Calculated properties

Na2O (R-3m) by SevenNet-0 (machine-learned potential) -> formation energy -1.16 eV/atom; vs measured: Na2O (Fm-3m): formation enthalpy -1.431 eV/atom (298.15 K)
KCdInCl6 (P312) by DFT (PBEsol) -> bulk modulus 17 GPa
AgGaP2Se6 (P-31c), ε_biax = +1% in the (0001) plane by HSE06+D3 -> calculated band gap 1.42 eV; vs measured: unstrained AgGaP2Se6 (α, orthorhombic, Pbca): band gap 2.6 eV
Na3TeF (Pm-3m) by PBEsol+D3(BJ) -> volume 19.0 Å³/atom
Zr8Ir5RhFe2 (Cm) by PET-OMat-S (machine-learned potential) -> bulk modulus 149 GPa
Sr2BiSbO6 (R-3) by N12 -> mean electron effective mass 0.48 m_e
MgSc2Rh (P4/mmm) by vdW-DF3-opt2 -> calculated band gap 0.00 eV
GaAl4AsSb4 (Imm2) by evGW0@PBEsol -> calculated band gap 1.35 eV
W3Pb (Pm-3n), ε_biax = +1.5% in the (111) plane by DFT (PBEsol) -> reflectance at 589 nm 57.06 %, refractive index at 589 nm 4.731, refractive index at 193 nm 2.159, extinction coefficient at 193 nm 2.553
UWB4 (Cmmm), ε_biax = +1% in the (001) plane by BLYP (remark: doubtful) -> net magnetic moment 0.15 μB/atom
Sc2CrIr9 (P4/mmm) by DFT (r2SCAN) -> formation energy -0.52 eV/atom
RhCo6Al (P-6m2) by DFT (LDA) -> density of states within about 0.2 eV of the Fermi level 1.449 states/eV per atom, spin polarisation near the Fermi level -44.14 %, largest spin moment on one atom 1.421 μB
Pb3Si3N8 (P-6), ε_biax = +1.6% in the (0001) plane by WC (remark: doubtful: the gap is so narrow that the bands may be crossed or inverted) -> calculated smallest direct gap 0.053 eV
InGa3P2Sb2 (Cmm2) by hybrid DFT (HSE06) -> calculated smallest direct gap 0.517 eV
CaNbB4 (P6/mmm) by DFT (PBEsol) -> formation energy -0.59 eV/atom
CaNi2GeSi (P4/nmm) by MS1 -> density of states within about 0.2 eV of the Fermi level 0.507 states/eV per atom
Nb5CrMn4 (P4/mmm), -4.5% biaxial strain in the (001) plane, other dimensions held by DFT (PBEsol) -> density of states within about 0.2 eV of the Fermi level 0.605 states/eV per atom, largest spin moment on one atom 0.000 μB, energy relative to the unstrained cell 114.0 meV/atom, mean in-plane stress, positive in tension -31.75 GPa
FrNa2LiCu2P2 (C2/m), external pressure of 4 GPa by DFT (PBEsol) -> onset of strong absorption (10 per μm) 1.234 eV, reflectance at 589 nm 35.38 %, refractive index at 589 nm 3.492, extinction coefficient at 589 nm 1.199, refractive index at 193 nm 1.256, extinction coefficient at 193 nm 1.335
VSnS3Se (Ima2) by DFT (r2SCAN) -> net magnetic moment 0.19 μB/atom
KOsF6 (R-3) by DFT (r2SCAN) -> net magnetic moment 0.38 μB/atom
Ca4Zr3O10 (I4/mmm) by hybrid DFT (HSE06) -> calculated smallest direct gap 5.174 eV
MgLi3 (Pm-3m) by DFT (LDA) (remark: doubtful) -> mean Fermi velocity 7.417 10⁵ m/s
Sc3PbO (Pm-3m) by DFT (PBEsol) (remark: without LO-TO splitting) -> highest zone-center phonon frequency 432 cm-1
α′-CoFe, +1.6% uniaxial deformation along [001], cell otherwise fixed by DFT (r2SCAN) -> density of states within about 0.2 eV of the Fermi level 0.327 states/eV per atom, mean Fermi velocity 6.840 10⁵ m/s, spin polarisation near the Fermi level -21.09 %, largest spin moment on one atom 3.113 μB, orbital moment of the most magnetic element 0.046 μB, energy relative to the unstrained cell 2.637 meV/atom; vs measured: unstrained Fe0.5Co0.5 (B2, Pm-3m): ordered moment 3 μB (for Fe, ordered alloy, approximate value, polarised neutron diffraction)
Zr2WTi2C5 (R3m), R3m-type order, 12% pairs of dissimilar atoms by DFT (PBEsol) -> density of states within about 0.4 eV of the Fermi level 0.236 states/eV per atom, shear modulus (Hill average) 193.8 GPa, Young's modulus (Hill average) 470.6 GPa, energy relative to the R-3m order with 0% unlike pairs 2.115 meV/atom, Poisson's ratio (Hill average) 0.214, longitudinal speed of sound in a polycrystal 8.235 km/s
Al7PAs6 (R3m), ε_biax = +1% in the (0001) plane by DFT (r2SCAN) -> volume 22.8 Å³/atom
Sc2VAlO6 (R3) by hybrid DFT (HSE06) -> largest spin moment on one atom 1.830 μB
SrPdPt2O6 (Cmmm) by DFT (PBEsol) -> bulk modulus 193 GPa
Ag4Pt4Bi (I4/mmm) by PET-OMat-S (machine-learned potential) -> formation energy 0.02 eV/atom
C4MnNS5 (C2/c), external pressure of 1 GPa by rVV10 -> calculated smallest direct gap 1.180 eV
PrCoSi (P4/nmm) by PBEsol+DMFT -> largest lasting moment of a d shell in the paramagnet 0.281 μB, largest instantaneous moment of a d shell 1.407 μB, mass enhancement of the quasiparticles 1.410
VPtSe2Te2 (Cm), spins up-up-down by rVV10 -> calculated band gap 0.00 eV